{"compound": "KRbCrH5", "space_group": "Pmmm", "method": "r2SCAN+SOC", "remark": "not the ground state; doubtful: it includes the strain energy of another functional's geometry", "mixing energy relative to Rb2CrH5 and K2CrH5 in the P4/mmm structure [meV per atom]": -0.039}